Formula; Symmetry; System; Method; Remark; Lattice thermal conductivity κL at 300 K including only the force-constant perturbation of the defect [W/mK]
4H-SiC; P63mc; Au incorporated on the Si sublattice (AuSi), 4H polytype, hexagonal (h) Si site, charge -1, 2 unpaired electrons, no free-carrier scattering, 1e20 defects/cm³, averaged over directions; PBEsol (partly with r2SCAN force constants) + T-matrix and Boltzmann transport; "the same calculation in r2SCAN missed its lab check on dopants that give free carriers; the defect's scattering is probably a little low; leaves out scattering by the defect's spin or reorientation; from a small supercell, whose images affect the defect strongly; rough, as its distortion may be an artifact of one k-point; the force constants are rough; sensitive to a small gap between the defect's levels"; 148